Computed values

r2SCAN+rVV10 predicts that PtSb4Si4Te11 (P1) has an exfoliation energy per unit area of 18.2 meV/Å^2, a monolayer ionization potential of 4.73 eV, a net magnetic moment per unit area of a freestanding monolayer of 0 μB per nm², a computed smallest direct bandgap minus fundamental bandgap of an isolated layer of 0.00 eV and a computed band gap increase from bulk to freestanding monolayer of 0.41 eV. DFT-r2SCAN predicts that CaAs2Se4 (C2/c) has an exfoliation energy per unit area of 6.8 meV/Å^2. r2SCAN+rVV10 predicts that thallium sulfide (Tl2S) (P63/mmc) has an exfoliation energy per unit area of 19.4 meV/Å^2, a monolayer ionization potential of 5.03 eV, a net magnetic moment per unit area of a freestanding monolayer of 0 μB per nm², a computed smallest direct bandgap minus fundamental bandgap of an isolated layer of 0.00 eV and a computed band gap increase from bulk to freestanding monolayer of 2.03 eV. rev-vdW-DF2 gives rubidium potassium iodide (RbK2I2) (P4/nmm) an exfoliation energy per unit area of 12.9 meV/Å^2, a monolayer ionization potential of 2.39 eV, a net magnetic moment per unit area of a freestanding monolayer of 0 μB per nm², a computed band gap increase from bulk to freestanding monolayer of 0.00 eV and a vacuum level difference across the freestanding monolayer of 0.00 eV.